Calculated properties

r²SCAN ΔSCF on r²SCAN+rVV10 geometries predicts that a surface In atom (bonded to 5 O, and to F of the adsorbate; 1.0 Å below the adsorbate-free surface's top heavy atom; one of 4 alike) beside reacted NF3 (split into NO (with O from the slab, on O) and 3 × F (on In)) on bare bixbyite In2O3(111) (coverage 0.56 per nm²) (remark: its lab check passed, but had no case like this; its calibration, in a metal, may not carry over; other products may be lower) has a BE(In 3d5/2) relative to E<sub>vac</sub> of the surface prior to adsorption (single-line experimental calibration) of 449.72 eV. RPBE+D4 predicts that Ag substituting for Al at the coincidence interface of Al-terminated θ-CuAl2(001) with two sheets of graphene (one solute atom per 1.08 nm², matched at 3:20 surface cells, rotated by 15°, graphene strained by 3.5% and -0.4%) (remark: the same calculation in r2SCAN missed its lab check; an idealized interface, with no sites tried inside the graphene; its dispersion energy is unsure; its electronic state is unsure) has a Rice-Wang change in work of separation per solute atom, solute on the CuAl<sub>2</sub> fracture surface (negative if embrittling) of 0.11 eV. ωB97M-V/SMD//B3LYP-D4 gives the aqueous cleavage of the Sn-O bond of Sn(OH)3-OSn(OH)2CH3 (a cluster model of a tin-oxo resist) by F⁻ (3 further explicit waters, etchant at 1 mol/L, an alternative to the lowest path found, a path on which the metal first binds the new group) (remark: this method missed its lab check; the metal has fewer neighbors than in many solids, so may react far more easily than its film; the metal may hold too few waters; ωB97M-V's barriers on metals are below measured ones; forms with a further bridge, which can be much lower, were left out) an activation free energy at 25 °C (largest rise from the reactants or any earlier minimum) of 53.7 kJ mol⁻¹. r²SCAN ΔSCF on r²SCAN+rVV10 geometries gives an As atom (bonded to 3 H, and to Ta of the surface) of intact adsorbed AsH3 on TaN(100) (cubic, clean, distorted) (coverage 0.65 per nm²) (remark: its lab check passed, but had no case like this; the thin slab distorts; the surface is metastable, as it has a lower form; the slab is probably too thin, so it may be 0.4 eV off; its calibration, in a metal, may not carry over; at best metastable, as a reacted form is lower) an As 3d5/2 binding energy (referenced to the Fermi level, calibrated to one measured line) of 43.72 eV. r²SCAN gives an O atom (bonded to 2 In and 1 Ga; 2.66 Å from the defect) at interstitial H (charge -1; as H on metal; nearest metals In at 1.7 Å, Ga at 2.4 Å, Ga at 2.9 Å, In at 2.9 Å and In at 3.2 Å) in amorphous indium gallium zinc oxide with an atomic ratio of In:Ga:Zn = 3:1:1 (remark: such values missed their lab check; a learned potential made the glass; usually not the lowest form at this charge) a ¹⁷O quadrupole coupling constant (C_Q) of 5.53 MHz and a η<sub>Q</sub> of 0.69. harmonic transition-state theory on optB88-vdW//rev-vdW-DF2 gives the reaction Ru(EtCp)* + O* → Ru(cyclo[C(CHCH3)CHCHCHCH])* + OH* on Ru(0001) (remark: the same calculation in rev-vdW-DF2 missed its lab check on barriers; an adsorbate's ring lies on the surface, and has nearly left its metal; the barrier may be too low, as DFT didn't follow the whole path) a lg(k<sub>rev</sub>/s⁻¹) at 300 °C, site-normalised, unit coverages of 7.5. optB86b-vdW on r²SCAN geometries gives Ca<sub>Ti</sub> in titanium silicide TiSi<sub>2</sub> (space group Fddd, no. 70) (remark: not checked against measurements) a solution energy of Ca relative to bulk Ca and bulk Ti of 3.26 eV. DD-r²SCAN gives the H<sub>i</sub>-Ga<sub>As</sub> complex in gallium arsenide GaAs (net spin 1 μB at charge 0 and 0 μB at charge -1) a charge-state transition level (0/−1) referenced to the VBM of 0.46 eV and a charge-state transition level (0/−1) under the CBM of 0.89 eV. r²SCAN with HSE06 band edges + a polaron self-interaction correction predicts that Hf<sub>Mg</sub> in magnesium zinc selenide MgZn<sub>7</sub>Se<sub>8</sub> (space group F-43m, no. 216) (an ordered alloy) (remark: such peaks were too low in GaN) has a vertical emission energy for radiative hole capture by the +1 state of 1.53 eV. harmonic transition-state theory on optB88-vdW//rev-vdW-DF2 predicts that the reaction Rh(hfac)(CO)2* → Rh(CO)2* + hfac* on Rh(111) (hfac: hexafluoroacetylacetonate) (remark: the same calculation in rev-vdW-DF2 missed its lab check on barriers; a ligand is bound by another atom than usual) has a lg(k<sub>rev</sub>/s⁻¹) at 300 °C, site-normalised, unit coverages of 7.3. r²SCAN+rVV10 predicts that the reaction Mg-O + HF → Mg-F + H-O of one molecule with one Mg-O bond in amorphous phase of MgAl<sub>2</sub>O<sub>4</sub> (at one 2.09 Å bond picked as typical, with the attacked Mg bonded to 4 O, and the leaving O to 2 Al and 2 Mg at angles of 84°, 102° and 129° to the bond) (remark: this method missed its lab check on reaction energies; a learned potential made the glass; other bonds change too; the search is unsure in glasses with a metal; the molecule falls apart with no barrier) has an E(product) − E(empty glass) − E(free molecule) of -0.94 eV. r²SCAN + harmonic transition-state theory gives a Si dangling bond back-bonded to two O atoms and one Si atom near the SiO<sub>2</sub>/Si<sub>0.75</sub>Ge<sub>0.25</sub>(110) interface (Si<sub>0.75</sub>Ge<sub>0.25</sub> strained to Si) (1.4 Å into the amorphous SiO2 from interface 1, total charge 0, reaction: Si-F + H2O → Si-OH + HF) (remark: one path at one site in one model; an end point may not be fully relaxed; more than one step, with one saddle converged; the reactants have a lower arrangement; only H's modes are counted, with one too many at the saddle; no tunnelling; not checked against measurements) a forward H/D kinetic isotope effect at 125 °C of 2.2 and a forward H/D kinetic isotope effect at 400 °C of 1.5. r²SCAN+rVV10 predicts that ZrO<sub>2</sub>:(Ga,V) in the polar Pca2₁ phase, on 9.38% and 9.38% of cation sites respectively (stress-free, one quasi-random Zr26Ga3V3O64 cell, single domain, axis 1 the long one and 3 along the polarization as counted from fluorite) (remark: not checked against measurements; the polar phase is strongly distorted) has an e33 of -1.07 C/m², an e31 of -2.48 C/m², an e32 of -1.99 C/m², an e15 of -0.46 C/m² and an e24 of 0.88 C/m². r²SCAN predicts that the C<sub>i</sub>-C<sub>i</sub> complex in diamond (C) (charge 0, C1 symmetry, local vibrational mode: the 5th highest of 5 found about its light atoms, mostly of atoms other than the defect's C and C) (remark: the defect has a further local mode, which wasn't calculated) has a ¹²C→¹³C isotope shift of the harmonic frequency with both defect C atoms substituted of -5.1 1/cm. RPBE//rev-vdW-DF2 predicts that the dissociation of IrO(chd)* into IrO* and chd* on Ir(100) (chd: 1,3-cyclohexadiene) (remark: the barrier may be far too high, as the path may not begin at the reactant's lowest pose; DFT didn't follow the whole path; the saddle is mainly another motion than the bond's breaking) has an E<sub>TS</sub> − E<sub>IS</sub>, with the adsorbed reactant as initial state of 1.73 eV. HSE06 gives the Ti<sub>Si</sub>-As<sub>Si</sub> complex in 4H-SiC (4H polytype, charge 0, spin 1/2, on the hexagonal site of Si and the quasi-cubic site of Si, about Cs symmetry) a total spin population on the As atoms of 0.02 electrons, a total spin population on the C atoms of 0.09 electrons, a total spin population on the Si atoms of 0.09 electrons and a total spin population on the Ti atoms of 0.80 electrons. RPBE + defect scattering theory predicts that the v<sub>La</sub>-N<sub>i</sub> complex in Al-La compound Al<sub>2</sub>La (space group Fd-3m, no. 227) (remark: not checked against measurements) has a residual resistivity per atomic percent in the dilute limit of 54.1 μΩ cm per at.%. r²SCAN predicts that an In atom (with a share of the trapped electrons; neighbours O at 2.17, 2.30, 2.33 and 2.58 Å; nearest metal In at 3.02 Å; 1.56 Å from the defect) at an O vacancy holding one H (charge -1; as H on metal; the missing O was bonded to 2 In and 1 Ga; nearest metals In at 1.6 Å, In at 2.1 Å, Ga at 2.4 Å, Zn at 3.6 Å and In at 3.9 Å) in amorphous indium gallium zinc oxide with an atomic ratio of In:Ga:Zn = 10:1:1 (remark: a learned potential made the glass; it may ionize in a larger cell; metals trap two of the electrons, and in HSE06 such forms are almost never as stable as charge +1) has an increase in s-electron count within the atomic sphere relative to the same atom without the defect of 0.22. rev-vdW-DF2 on r²SCAN+rVV10 geometries predicts that the reaction C-C + HBr → C-Br + H-C of one molecule with one C-C bond in C<sub>96</sub>H<sub>54</sub> model of a-C:H at 36 at% H (at one 1.57 Å bond picked as typical, with the attacked C bonded to 1 H and 3 C, and the leaving C to 4 C at angles of 98°, 104° and 121° to the bond) (remark: the same calculation in r2SCAN+rVV10 missed its lab check on reaction energies; the glass is a bond-switching model; the product is barely a minimum) has an E(product) − E(empty glass) − E(free molecule) of 4.04 eV. HSE06 ΔSCF gives an O atom (bonded to 3 Hf at 2.03 to 2.18 Å; 3.8 Å from the defect's centre; 3.9 Å into the amorphous HfO2 from the interface) at an O vacancy (charge -2; 0.5 Å into the amorphous HfO2 from the interface) in a stack of amorphous HfO2 on amorphous Al2O3 (remark: atoms' shifts narrowly missed their lab check; one small model of the interface; includes a wider rearrangement of the stack) an O 1s core-level shift relative to the same atom in the defect-free structure of -0.89 eV. r²SCAN gives a Ga atom (bonded to 5 O; to 4 O without the defect; 2.49 Å from the defect) at interstitial H (charge +1; as a hydroxyl; nearest metals Ga at 2.5 Å, In at 2.6 Å, Ga at 2.6 Å, Ga at 2.7 Å and In at 2.8 Å) in amorphous In-Ga oxide (In:Ga = 1:1) (remark: not checked against measurements; a learned potential made the glass; includes a lasting rearrangement of the glass; without the cell's charged background, about 0.2 eV higher per unit of positive charge; with the core hole its sign may differ) a ΔE<sub>B</sub>(Ga 1s, initial state) with respect to the pristine-film Ga average of -0.07 eV and a Ga 1s binding energy shift in the initial-state approximation, relative to the same atom without the defect of -0.06 eV. CCSD(T)//ωB97X-D3(BJ) gives the gas-phase ligand exchange Zr(C2H5)Cl3 + Zn(C2H5)2 → Zr(C2H5)2Cl2 + Zn(C2H5)Cl (remark: not checked against measurements) a molar reaction enthalpy Δ<sub>r</sub>H at T = 298 K of 35.7 kJ mol⁻¹. r²SCAN-D4//ωB97X-D3(BJ) gives an intermediate of the gas-phase ligand exchange SnH2Cl2 + AlH3 → SnH3Cl + AlH2Cl (singlet, with both the old and the new bonds) (remark: not checked against measurements) an enthalpy relative to the separated reactants at 298 K of -68.4 kJ mol⁻¹. harmonic transition-state theory on rev-vdW-DF2 gives the Si<sub>2</sub>H<sub>6</sub>* → 2 SiH<sub>3</sub>* step on MoSi<sub>2</sub>(112) (tetragonal, Si-terminated) at an F precoverage of 16.9 atoms per nm² (1.24 nm² cell) (remark: this method missed its lab check on clean surfaces' barriers; the surface itself rearranges; the layer rearranges into a higher form than its reference, and a lower one may exist; the layer has a lower arrangement that the search missed; may include a further rebuilding of the surface; only an estimate, as no saddle converged) a lg(k<sub>rev</sub>/s⁻¹) at 300 °C, site-normalised, unit coverages of -9.7. r²SCAN+rVV10 predicts that a loss peak (mostly the O-H stretch of hydrogen-bonded OH bonded to two Al; the higher in wavenumber of 2 such) in the infrared difference spectrum (after less before, reacting groups only, field normal to the surface, 20 cm-1 line width) of the step O-H* + HfCl4 → O-HfCl3* + HCl on amorphous Al2O3 with 7.2 OH per nm² (1.1 nm² cell) (remark: not checked against measurements; one small patch, and a learned potential made the glass; other bonds also changed, which the equation doesn't show; the product may have lower forms) has a decrease in IR intensity per cell (single-line equivalent, matched by peak height) of 72 km/mol. r²SCAN predicts that an O atom (bonded to 1 In, 1 Ga and 2 Zn; 3.71 Å from the defect) at interstitial H (charge -1; as H on metal; nearest metals Zn at 1.7 Å, Zn at 1.9 Å, In at 2.3 Å, Ga at 2.4 Å and Zn at 3.1 Å) in amorphous indium gallium zinc oxide with an atomic ratio of In:Ga:Zn = 5:1:3 (remark: such values missed their lab check; a learned potential made the glass; usually not the lowest form at this charge) has a ¹⁷O quadrupole coupling constant (C_Q) of 2.05 MHz and a η<sub>Q</sub> of 0.34. RPBE//r²SCAN+rVV10 predicts that the reaction Si-H* + SiH(NMe2)3 → Si-SiH(NMe2)2* + HNMe2 (ligand exchange on a hydrogen-ended surface) on silicon (111) surface with one Si–H bond per top-layer atom (1.15 nm² cell) (remark: not checked against measurements; a higher saddle may lie on the way; the saddle covers only part of the step) has a transition-state energy above the adsorbed reactants of 1.75 eV, a TS energy relative to isolated reactants of 2.20 eV, an activation barrier for the reverse reaction, starting from the adsorbed products of 1.29 eV and an overall barrier for reaction and desorption, taken as the largest uphill energy difference from any earlier to any later state of 2.20 eV. optB88-vdW//rev-vdW-DF2 gives the reaction Ir(cyclo[CCHCHCHCH])* → Ir* + cyclo[CCHCHCHCH]* on Si-terminated IrSi(011) (axes b < a < c) precovered with 15.3 Si per nm² (1.57 nm² cell) (remark: this method puts whole depositions too far uphill; an adsorbed state may be short-lived; the surface itself rearranges; the layer is metastable) a reaction energy with each species adsorbed separately of -0.53 eV. harmonic transition-state theory on rev-vdW-DF2 predicts that the reaction SiHI2* → SiI2* + H* on Si-terminated HfSi(210) (axes b < c < a) (remark: this method missed its lab check on barriers) has a lg(k<sub>rev</sub>/s⁻¹) at 300 °C, site-normalised, unit coverages of 10.3. CCSD(T)//ωB97X-D3(BJ) predicts that the gas-phase proton-transfer reaction Ti(OH)<sub>2</sub>I<sub>2</sub> + H<sub>2</sub>O → Ti(OH)<sub>3</sub>I + HI (remark: the same calculation in ωB97M-V missed its lab check on transition metals' reaction enthalpies) has a molar reaction enthalpy Δ<sub>r</sub>H at T = 298 K of 14.0 kJ mol⁻¹. B2GP-PLYP-D3(BJ)//ωB97X-D3(BJ) predicts that the ionizing collision of an electron with a free BCl<sub>2</sub>(NC<sub>4</sub>H<sub>8</sub>) molecule producing BCl(NC<sub>4</sub>H<sub>8</sub>) + Cl⁺ + 2e (ligand: pyrrolidino) (remark: not checked against measurements) has a reaction threshold energy from thermochemistry at 0 K of 18.03 eV. transition-state theory with Eckart tunneling on PW6B95-D3(BJ)//ωB97X-D3(BJ) gives the protonolysis channel of the gas-phase NbBr<sub>5</sub> + (CH<sub>3</sub>)<sub>3</sub>CNH<sub>2</sub> reaction leading to Nb((CH<sub>3</sub>)<sub>3</sub>CNH)Br<sub>4</sub> + HBr (remark: the same calculation in ωB97M-V missed its lab check on rates) a log10 of the high-pressure-limit rate constant (cm³ molecule⁻¹ s⁻¹) at 100 °C of -20.7, a log10 of the high-pressure-limit rate constant (cm³ molecule⁻¹ s⁻¹) at 200 °C of -19.6, a log10 of the high-pressure-limit rate constant (cm³ molecule⁻¹ s⁻¹) at 300 °C of -18.9 and a log10 of the high-pressure-limit rate constant (cm³ molecule⁻¹ s⁻¹) at 400 °C of -18.4.